DFT results

We ran GAM on Ni₃Fe in Pmmn (-1% biaxial strain in the (001) plane) and found that its near-EF spin polarization is -67.24 % and its largest atomic spin magnetic moment is 2.946 μ_B. Measurements on unstrained Fe0.25Ni0.75 (Pm-3m) find an ordered moment of 3.1 μB (single crystal, for Fe, 300 K, atomically ordered, neutron scattering). When IrCuAl₆ in P6̄m2 is calculated with PET-OMat-S (machine-learned potential), the lowest zone-center optical phonon frequency (negative if imaginary) is -117.0 cm⁻¹. We ran HSE06+D3(BJ) on ordered VMo₀.₅W₀.₅S₄ in Pmm2 (remark: doubtful: it includes the strain energy of another functional's geometry) and found that its formation energy is -1.02 eV atom⁻¹. When VNi₂Zn₃ in P4/mmm is calculated with PBEsol, the average volume per atom is 12.0 Å³ per atom. We ran TM on Co₄NiCu₃ in R3̄m and found that its average DOS within approximately ±0.2 eV of the Fermi level is 0.922 states/eV per atom, its near-EF spin polarization is -67.12 % and its largest atomic spin magnetic moment is 1.743 μ_B. We ran r2SCAN on LaCo₂ in Fd3̄m (spins ferromagnetic) and found that its theoretical electronic band gap is 0.00 eV. When Mg₂LaTaO₆ in R3̄ (+3% uniaxial strain along [11-20], other dimensions held) is calculated with HSE06, the theoretical minimum vertical band gap is 5.711 eV, the strain energy is 9.443 meV atom⁻¹ and the σ (uniaxial, tension positive) is 8.050 GPa. We ran r2SCAN on KAlTe₂ in C2/c (remark: doubtful) and found that its cell parameter along the b axis is 11.47 Å. We ran rev-vdW-DF2 on Ag₂CoGeSe₄ in Pmn2₁ (spins 90° spiral) and found that its average DOS within approximately ±0.4 eV of the Fermi level is 0.459 states/eV per atom, its largest atomic spin magnetic moment is 1.938 μ_B and its relative energy vs. the run started with all spins parallel is -19.77 meV per Co atom. When Nb₃V₃RhGa in R3 is calculated with MGGAC, the average DOS within approximately ±0.2 eV of the Fermi level is 1.050 states/eV per atom. We ran r²SCAN+SOC on Nb₅Mo in P3̄m1 and found that its theoretical electronic band gap is 0.00 eV. We ran HSE12s on BaMoSe₃ in P6₃/mmc and found that its largest atomic spin magnetic moment is 1.617 μ_B. When Y2RuZnC in P4/mmm (+2% biaxial strain in the (100) plane) is calculated with HSE06, the average volume per atom is 19.5 Å³ per atom. When CdHgZnSe₃ in P3m1 is calculated with MACE-MPA-0 (machine-learned potential), the lowest zone-center optical phonon frequency (negative if imaginary) is 24.50 cm⁻¹. When Co₂PtTiSi₂ in P4̄m2 (on the lattice of Co2PtNiSi2) is calculated with LDA, the average DOS within approximately ±0.2 eV of the Fermi level is 0.909 states/eV per atom. When ordered Sn₀.₇₅Ge₀.₂₅O₂ in Immm (-1.6% biaxial strain in the (001) plane) is calculated with MACE-MPA-0 (machine-learned potential), the strain energy is 9.949 meV atom⁻¹ and the mean biaxial stress (tension positive) is -8.737 GPa. When Pb2Zn2S3Te in Amm2 is calculated with HSE06, the formation energy is -0.48 eV atom⁻¹. We ran PBEsol on UFe₅Si₃ in P4/mmm (remark: doubtful) and found that its average DOS within approximately ±0.2 eV of the Fermi level is 0.953 states/eV per atom, its near-EF spin polarization is -39.44 %, its arithmetic mean of the Voigt and Reuss shear moduli is 124.2 GPa, its Young's modulus (Voigt–Reuss–Hill average) is 310.4 GPa, its C11 is 358.6 GPa and its C12 is 110.5 GPa. When Fe₅Hg in Cmmm is calculated with mBEEF, the net magnetic moment μ is 2.24 μ_B/atom. We ran HSE06 on Re4FeAl5 in P4/mmm and found that its theoretical electronic band gap is 0.00 eV. We ran GW (G0W0@r²SCAN) on Na₃Ag₃Bi₂ in R3̄m and found that its onset energy of strong light absorption (abs. coeff. 10/μm) is 1.062 eV, its optical reflectivity at a wavelength of 589 nm is 56.21 %, its n at 589 nm is 3.921, its 589 nm extinction coefficient is 3.406, its n at 193 nm is 0.877 and its 193 nm extinction coefficient is 1.585. When Ta3Ru3AgAl in Pmm2 is calculated with r2SCAN, the average DOS within approximately ±0.2 eV of the Fermi level is 0.682 states/eV per atom, the arithmetic mean of the Voigt and Reuss shear moduli is 78.87 GPa, the Young's modulus (Voigt–Reuss–Hill average) is 211.4 GPa, the polycrystalline Poisson's ratio ν (Hill average) is 0.340, the polycrystalline longitudinal sound velocity is 5.010 km/s and the transverse wave speed cT in a polycrystalline solid is 2.466 km/s. We ran rVV10 on CSe₂ in Pa3̄ (at 0.5 GPa) and found that its direction-averaged hole mass mh (harmonic mean) is 0.965 m_0. We ran PET-OMAD-S (machine-learned potential) on InGaSe₂Te in Cm (remark: doubtful: it includes the strain energy of another functional's geometry) and found that its formation energy is -0.37 eV atom⁻¹. We ran r2SCAN on Ti₃Nb₄N₇ in R3̄m (at 1.5 GPa) and found that its average DOS within approximately ±0.4 eV of the Fermi level is 0.440 states/eV per atom. We ran PBEsol on CaMnCl6 in R-3 and found that its lowest zone-center optical phonon frequency (negative if imaginary) is 90.32 cm⁻¹. We ran HSE06 on ordered ScP₀.₅Sb₀.₅ in P6₃/mmc and found that its formation energy is -1.40 eV atom⁻¹. When CsInTe₂ in Ama2 is calculated with r²SCANh, the theoretical minimum vertical band gap is 2.436 eV. When NaHgN₃O₆ in R3 is calculated with HSE06, the average volume per atom is 15.0 Å³ per atom. When PbHgZn₂Se₄ in P3m1 is calculated with MACE-MPA-0 (machine-learned potential) (remark: without LO-TO splitting), the highest optical phonon frequency at Γ is 185 cm⁻¹. When AgCu₃ in C2/m is calculated with r2SCAN, the minimum first-shell distance around Ag is 2.644 Å and the longest Ag bond length in the first coordination shell is 2.677 Å. We ran HSE06 on Sc₅Ga₄ in C2/m (on the lattice of Sc5Pb4) and found that its theoretical electronic band gap is 0.00 eV.